formula; space group; functional; magnetic moment [Bohr magnetons per atom]
SrSn3O4; P-62c; DFT-r2SCAN; 0.00
antimony monoiodide; C2/m; optB86b-vdW; 0.00
K3La3Sb4; I-43d; r²SCAN+rVV10; 0.00
CuGaI4; P-42c; r²SCAN+rVV10; 0.00